When the (110) L21 InAg$_2$Er surface (slab thickness = 4.9 Å) is calculated with r2SCAN, the E$_{vac}$ − E$_F$ is 3.46 eV. When a C atom occupying a B lattice site in InCaB$_2$O$_6$ (space group R$\bar{3}$, no. 148) (1 out of 8) is calculated with r2SCAN, the near-Fermi-level density of states (DOS, window half-width ≈ 0.4 eV) is 0.389 states/eV per atom. When Pb substituting for In (site 2 of 3) in In3Al4As5Sb2 (space group Cm) (1 in 9) is calculated with PET-OMat-S (machine-learned potential), the ΔE$_{sub}$ is 1.04 eV. When a N atom occupying an O lattice site in TlWOBr$_4$ (space group P$\bar{1}$, no. 2) (1 out of 4) is calculated with r2SCAN+rVV10, the unit-cell parameter a is 3.812 Å, the lattice parameter b is 6.762 Å, the unit cell dimension c is 7.722 Å, the average distance from the dopant site to its 2 nearest neighbors is 1.836 Å and the relative change in mean atomic volume is 0.231 %.